Computed values

According to r2SCAN-L, Ti3Ta5 (P4/mmm) has a 589 nm reflectivity of 40.70 %, a refractive index n (λ = 589 nm) of 2.289, a refractive index n (λ = 193 nm) of 0.915 and a k (193 nm) of 2.509.
At the BEEF-vdW level, HNiTe2 (Pmn21) shows a 589 nm reflectivity of 48.04 %, a refractive index n (λ = 589 nm) of 1.965, a refractive index n (λ = 193 nm) of 1.682 and a k (193 nm) of 1.606.
At the MS-B86bl level, Nb3MoC2N2 (P3m1) shows a 589 nm reflectivity of 48.42 %, a refractive index n (λ = 589 nm) of 4.278, a k (589 nm) of 2.306, a refractive index n (λ = 193 nm) of 2.246 and a k (193 nm) of 2.347.
At the r²SCAN level, G-phase MnAl12 shows a 589 nm reflectivity of 70.86 %, a refractive index n (λ = 589 nm) of 4.336, a k (589 nm) of 5.572, a refractive index n (λ = 193 nm) of 0.402 and a k (193 nm) of 2.475.
At the r²SCAN level, GeMg4O5 (I4/mmm) (remark: doubtful) shows a 589 nm reflectivity of 15.74 %.
According to r2SCAN+D4, In2Ga4PSb5 (P3m1) has a 589 nm reflectivity of 39.21 %, a refractive index n (λ = 589 nm) of 4.215, a k (589 nm) of 0.736, a refractive index n (λ = 193 nm) of 0.920 and a k (193 nm) of 2.385.
According to PBEsol, Ta3Ti5 (R32) has a 589 nm reflectivity of 62.05 %, a refractive index n (λ = 589 nm) of 3.096, a k (589 nm) of 3.981, a refractive index n (λ = 193 nm) of 0.938 and a k (193 nm) of 2.452.
According to PBEsol, Pb5Sn2S7 (C2/m) (at 2 GPa) has a 589 nm reflectivity of 51.02 %, a refractive index n (λ = 589 nm) of 5.013, a k (589 nm) of 2.187, a refractive index n (λ = 193 nm) of 0.994 and a k (193 nm) of 1.670.